r2SCAN+rVV10 + harmonic transition-state theory on rescaled r2SCAN geometries and vibrations run on W (Im-3m, No. 229), oxygen diffusing interstitially, at 1 bar O2, assuming a dilute solution and no compound formation (remark: the same calculation in r2SCAN missed its lab check on diffusivities) finished: log10 of the permeability in atoms/(m s) (100 °C) = 4.5, log10 of the permeability in atoms/(m s) (400 °C) = 10.4, log10 of the permeability in atoms/(m s) (800 °C) = 13.1